Calculated properties

At the HISS level, O vacancy in amorphous In–Ga–Zn–O with a cation ratio In:Ga:Zn of 3:1:2 (sample #6 (168 atoms), Fermi level at the CBM, relative to ½O₂) (remark: a learned potential made the glass; not checked against measurements; corrected for the glass's own relaxation) shows a formation energy at the most stable site in charge state 0 of 2.84 eV.

According to HSE, V_O in amorphous In-Ga-O (In:Ga = 1:1 at. ratio) (sample #3 (180 atoms), Fermi level at the CBM, relative to ½O₂) (remark: a learned potential made the glass; not checked against measurements; corrected for the glass's own relaxation) has a formation energy at the most stable site in charge state +2 of 1.74 eV.

According to DD-PBE0, V_O in amorphous Ga-Zn-O (Ga:Zn = 5:1 at. ratio) (sample #5 (174 atoms), Fermi level at the CBM, relative to ½O₂) (remark: a learned potential made the glass; not checked against measurements) has a formation energy at the most stable site in charge state +2 of 4.51 eV and a formation energy at the most stable site in charge state 0 of 2.65 eV.

According to DD-PBE0, interstitial hydrogen in amorphous indium gallium zinc oxide (In:Ga:Zn = 10:1:1) (sample #4 (177 atoms), Fermi level at the CBM, relative to ½H₂) (remark: a learned potential made the glass; not checked against measurements) has a formation energy at the most stable site in charge state +1 of -1.23 eV, a most-stable-site formation energy (charge -1, only hydridic H counted at -1) of 0.38 eV and a formation energy at the energetically preferred site for a hydroxyl beside a pair of trapped electrons, net charge -1 of -0.03 eV.

At the HSE level, interstitial hydrogen in amorphous indium gallium oxide (In:Ga = 2:1) (sample #7 (180 atoms), Fermi level at the CBM, relative to ½H₂) (remark: a learned potential made the glass; not checked against measurements) shows a formation energy at the most stable site in charge state +1 of -1.50 eV, a most-stable-site formation energy (charge -1, only hydridic H counted at -1) of 0.82 eV and a formation energy at the energetically preferred site for a hydroxyl beside a pair of trapped electrons, net charge -1 of 0.75 eV.

According to HISS, interstitial hydrogen in amorphous indium gallium zinc oxide (In:Ga:Zn = 4:1:1) (sample #1 (174 atoms), Fermi level at the CBM, relative to ½H₂) (remark: a learned potential made the glass; not checked against measurements) has a formation energy at the most stable site in charge state +1 of -1.44 eV and a most-stable-site formation energy (charge -1, only hydridic H counted at -1) of 0.70 eV.

At the HSE level, interstitial hydrogen in amorphous Ga₂O₃ (sample #1 (180 atoms), Fermi level at the CBM, relative to ½H₂) (remark: a learned potential made the glass; not checked against measurements) shows a formation energy at the most stable site in charge state +1 of -0.21 eV, a most-stable-site formation energy (charge -1, only hydridic H counted at -1) of 0.30 eV and a formation energy at the energetically preferred site for a hydroxyl beside a pair of trapped electrons, net charge -1 of 0.02 eV.

According to r²SCAN, interstitial hydrogen in amorphous InGaZnO₄ (sample #4 (168 atoms), Fermi level at the CBM, relative to ½H₂) (remark: a learned potential made the glass; not checked against measurements) has a formation energy at the most stable site in charge state +1 of -1.22 eV and a most-stable-site formation energy (charge -1, only hydridic H counted at -1) of 0.84 eV.

At the HSE level, interstitial hydrogen in amorphous indium zinc oxide (In:Zn = 1:1) (sample #6 (162 atoms), Fermi level at the CBM, relative to ½H₂) (remark: a learned potential made the glass; not checked against measurements) shows a formation energy at the most stable site in charge state +1 of -1.21 eV and a most-stable-site formation energy (charge -1, only hydridic H counted at -1) of 0.55 eV.

According to HSE, an O vacancy in amorphous Ga-Zn oxide (Ga:Zn = 1:2) (156-atom sample no. 6, Fermi level at the conduction band minimum, against ½O2) (remark: a learned potential made the glass; not checked against measurements) has a formation energy at the most stable site in charge state +2 of 3.57 eV.

According to HSE, interstitial hydrogen in amorphous indium gallium zinc oxide (In:Ga:Zn = 2:1:1) (sample #4 (171 atoms), Fermi level at the CBM, relative to ½H₂) (remark: a learned potential made the glass; not checked against measurements; includes a lasting rearrangement of the glass) has a formation energy at the energetically preferred site for a hydroxyl beside a pair of trapped electrons, net charge -1 of 0.08 eV.

At the HISS level, O vacancy in amorphous In–Ga–Zn–O with a cation ratio In:Ga:Zn of 1:1:2 (sample #4 (162 atoms), Fermi level at the CBM, relative to ½O₂) (remark: a learned potential made the glass; not checked against measurements) shows a formation energy at the most stable site in charge state +2 of 3.56 eV and a formation energy at the most stable site in charge state 0 of 2.72 eV.

At the HSE level, interstitial hydrogen in amorphous indium zinc oxide (In:Zn = 1:2) (sample #7 (156 atoms), Fermi level at the CBM, relative to ½H₂) (remark: a learned potential made the glass; not checked against measurements) shows a most-stable-site formation energy (charge -1, only hydridic H counted at -1) of 0.81 eV.

According to HISS, an O vacancy in amorphous In-Ga-Zn oxide (In:Ga:Zn = 2:1:2) (161-atom sample no. 5, Fermi level at the conduction band minimum, against ½O2) (remark: a learned potential made the glass; not checked against measurements) has a formation energy at the most stable site in charge state 0 of 2.72 eV.

According to HSE, interstitial hydrogen in amorphous indium gallium zinc oxide (In:Ga:Zn = 3:2:1) (sample #3 (174 atoms), Fermi level at the CBM, relative to ½H₂) (remark: a learned potential made the glass; not checked against measurements; includes a lasting rearrangement of the glass) has a formation energy at the energetically preferred site for a hydroxyl beside a pair of trapped electrons, net charge -1 of 0.63 eV.

At the HSE06 (relaxed in HSE06) level, interstitial H in amorphous Ga-Zn oxide (Ga:Zn = 1:1) (162-atom sample no. 4, Fermi level at the conduction band minimum, against ½H2) (remark: a learned potential made the glass; not checked against measurements; includes a lasting rearrangement of the glass) shows a formation energy at the energetically preferred site for a hydroxyl beside a pair of trapped electrons, net charge -1 of 0.16 eV.

At the HSE06 (relaxed in HSE06) level, interstitial hydrogen in amorphous gallium zinc oxide (Ga:Zn = 2:1) (sample #2 (168 atoms), Fermi level at the CBM, relative to ½H₂) (remark: a learned potential made the glass; not checked against measurements; includes a lasting rearrangement of the glass) shows a formation energy at the energetically preferred site for a hydroxyl beside a pair of trapped electrons, net charge -1 of -0.64 eV.

According to HSE06 (relaxed in HSE06), interstitial hydrogen in amorphous indium gallium zinc oxide (In:Ga:Zn = 2:2:1) (sample #5 (168 atoms), Fermi level at the CBM, relative to ½H₂) (remark: a learned potential made the glass; not checked against measurements) has a formation energy at the most stable site in charge state +1 of -1.26 eV and a most-stable-site formation energy (charge -1, only hydridic H counted at -1) of 0.41 eV.

According to HSE06 (relaxed in HSE06), interstitial hydrogen in amorphous indium zinc oxide (In:Zn = 2:1) (sample #5 (168 atoms), Fermi level at the CBM, relative to ½H₂) (remark: a learned potential made the glass; not checked against measurements) has a most-stable-site formation energy (charge -1, only hydridic H counted at -1) of 0.64 eV.

According to DD-PBE0, V_O in amorphous In-Zn-O (In:Zn = 1:3 at. ratio) (sample #3 (153 atoms), Fermi level at the CBM, relative to ½O₂) (remark: a learned potential made the glass; not checked against measurements) has a formation energy at the most stable site in charge state +2 of 2.27 eV and a formation energy at the most stable site in charge state 0 of 2.59 eV.

According to r²SCAN, interstitial hydrogen in amorphous indium zinc oxide (In:Zn = 5:1) (sample #3 (174 atoms), Fermi level at the CBM, relative to ½H₂) (remark: a learned potential made the glass; not checked against measurements) has a formation energy at the most stable site in charge state +1 of -1.81 eV and a most-stable-site formation energy (charge -1, only hydridic H counted at -1) of 0.89 eV.

According to HSE06 (relaxed in HSE06), interstitial hydrogen in amorphous indium gallium oxide (In:Ga = 3:1) (sample #1 (180 atoms), Fermi level at the CBM, relative to ½H₂) (remark: a learned potential made the glass; not checked against measurements; includes a lasting rearrangement of the glass) has a formation energy at the energetically preferred site for a hydroxyl beside a pair of trapped electrons, net charge -1 of -0.25 eV.

At the HSE level, V_O in amorphous In-Zn-O (In:Zn = 1:5 at. ratio) (sample #1 (150 atoms), Fermi level at the CBM, relative to ½O₂) (remark: a learned potential made the glass; not checked against measurements) shows a formation energy at the most stable site in charge state 0 of 2.16 eV.

At the HSE level, interstitial hydrogen in amorphous indium gallium oxide (In:Ga = 1:5) (sample #2 (180 atoms), Fermi level at the CBM, relative to ½H₂) (remark: a learned potential made the glass; not checked against measurements) shows a formation energy at the most stable site in charge state +1 of -0.46 eV and a most-stable-site formation energy (charge -1, only hydridic H counted at -1) of 0.38 eV.